| formula | space group | case | functional | remark | surface energy [J/m2] |
|---|---|---|---|---|---|
| RuTe7Se32 | P1 | (210) surface | r2SCAN+rVV10 | - | 0.19 |
| Zr2Cu2In | P42/mnm | (210) surface | r2SCAN | - | 1.82 |
| LaNiGa(100) surface | P2_1/c | treated as non-magnetic | r2SCAN | - | 0.97 |
| La2Ir2Ga(11-1) surface | C2/c | - | r2SCAN | - | 1.00 |
| Ag2HgSnTe2S2(100) surface | C2 | - | r2SCAN+rVV10 | may be polar | 0.71 |
| Tl2MnCl4(101) surface | P2_1/m | - | r2SCAN+rVV10 | - | 0.22 |
| Ca3Ga4O9(131) surface | Cmm2 | - | r2SCAN | may be polar | 1.20 |
| In2GeTe4(101) surface | I-4 | - | r2SCAN | may be polar | 0.24 |
| AgCuIn2Sn2S8(110) surface | Imm2 | - | r2SCAN+rVV10 | - | 0.54 |
| GaAl31N32(110) surface | P-43m | - | r2SCAN | - | 2.50 |
| Zr2Cu2Al(111) surface | Cmmm | - | r2SCAN | - | 1.63 |
| YAg2Zn3(10-11) surface | P6/mmm | - | r2SCAN | - | 1.26 |
| Cu6Zn3Sn3Se4S8 | Cm | (10-2) surface | r2SCAN | may be polar | 0.48 |
| Hg2Sn3S8(100) surface | C2/m | - | r2SCAN+rVV10 | - | 0.18 |
| LaTmO3 | Pnma | (121) surface | r2SCAN | - | 1.20 |
| GdFe4B(10-12) surface | P6/mmm | - | r2SCAN | - | 2.30 |
| FeCo5Al4(103) surface | P4/mmm | - | r2SCAN | - | 2.61 |
| MgInAlTe4(103) surface | I-4 | - | r2SCAN | - | 0.43 |
| NaLuTi2O6(010) surface | Pmc2_1 | - | r2SCAN | - | 1.17 |
| orthorhombic CaHfO3 | Pnma | (001) surface | r2SCAN | - | 1.42 |
| Ni3Bi2S2(110) surface | I2_13 | treated as non-magnetic | r2SCAN+rVV10 | - | 0.83 |
| As5Se8(331) surface | F-43m | - | r2SCAN+rVV10 | - | 0.23 |
| CsNdS2 | P63/mmc | (10-12) surface | r2SCAN+rVV10 | - | 0.62 |
| NaTlBi4(061) surface | Cmcm | - | r2SCAN+rVV10 | - | 0.33 |